{"compound": "HfO2 (amorphous, 6.7 OH/nm²) with the adsorbate from Ru(dmbd)(CO)3 → Ru(dmbd)(CO)2* + CO", "system": "reaction Ru(dmbd)(CO)2* + H2 → RuH(CO)2(dmbd·H)* (and then RuC8H12O2 leaves to the gas), 1.19 nm² cell", "method": "ωB97M-V//r2SCAN+rVV10", "remark": "not checked against measurements; one patch of a glass that a learned potential made; the precursor's own reaction is doubtful; the saddle may be that of another motion", "barrier height measured from the adsorbed state [eV]": 1.06, "saddle-point energy relative to the isolated reactants [eV]": 0.96}
{"compound": "a-In-Ga-O (cation ratio In:Ga = 1:5)", "system": "Ga atom (bonded to 4 O; to 5 O without the defect; 2.30 Å from the defect) at an O vacancy holding one H (charge +1; as H on metal; the missing O was bonded to 3 Ga; nearest metals Ga at 1.9 Å, Ga at 2.1 Å, Ga at 2.3 Å, In at 3.0 Å and Ga at 3.4 Å)", "method": "r²SCAN", "remark": "not checked against measurements; a learned potential made the glass; without the cell's charged background, about 0.2 eV higher per unit of positive charge; with the core hole its sign may differ", "initial-state chemical shift of the Ga 1s binding energy from its mean in the defect-free film [eV]": 1.00, "initial-state Ga 1s core-level binding energy shift relative to the same atom in the defect-free structure [eV]": 0.53}
{"compound": "Rh_2 cluster on Si(100)-(2×1) with Cl on both dimer atoms, one apiece", "system": "lowest form found, including any reaction with the surface", "method": "r2SCAN+rVV10", "remark": "this method missed its lab check; an atom lies within the surface; it reacts with the surface, and a lower structure may well be missing", "cluster binding energy per atom vs. separated adatoms on the surface (positive = bound) [eV]": 0.31, "energy per metal atom referenced to the bulk phase of the metal [eV]": 0.53, "binding energy per atom relative to free atoms (positive = bound) [eV]": 5.26}
{"compound": "gas-phase dissociative electron attachment e⁻ + ZnCl(StBu) → ZnCl + StBu⁻", "method": "r2SCAN-D4//ωB97X-D3(BJ)", "remark": "not checked against measurements", "thermochemical threshold at 0 K [eV]": 1.38}